DFT results

[LDA] monoclinic magnesium cadmium sulfide (MgCd5S6) (space group #8) (remark: doubtful: it includes the strain energy of another functional's geometry): mixing energy relative to CdS and MgS in the F-43m structure = 1.009 meV/atom